We ran MACE-MPA-0 (machine-learned potential) on a (100)-oriented tetragonal Mg3Ge2 surface [P4_32_12] (5.3 Å thick film) and found that its surface energy is 0.60 J/m2. We ran r²SCAN on a (10-10)-oriented hexagonal Ga3Pd2PtMg3 surface [P-62m] (18.0 Å thick film) and found that its surface energy is 1.26 J/m2. We ran vdW-DF2 on a (11-20)-oriented rhombohedral Ga4CuNi2Y surface [R-3m] (6.1 Å thick film) (remark: doubtful: it includes the strain energy of another functional's geometry) and found that its surface energy is 0.61 J/m2. When the (110) surface of PtZnIn [F-43m] (8.7 Å film) is calculated with r2SCAN+SOC (remark: doubtful: it includes the strain energy of another functional's geometry), the surface energy is 1.00 J/m2.